orthorhombic titanium monosilicide (TiSi) (Pnma, no. 62), diffusion of interstitial Br, at rest Br takes a site of Si and pushes that atom out | r²SCAN (remark: not checked against measurements; the lowest interstitial has a host atom off its site, which may take a high barrier to reach; in the undisturbed crystal it would dissolve less, bind to vacancies more strongly and perhaps move faster; the small cell strains the interstitial, raising its energy; the small cell strains the saddle, raising its energy; reaching this path from the most stable site may cost more) | [010] migration barrier ΔE_mig without zero-point vibrational energy (ZPVE): 1.50 eV | energy barrier to diffusion along [010] with zero-point correction: 1.50 eV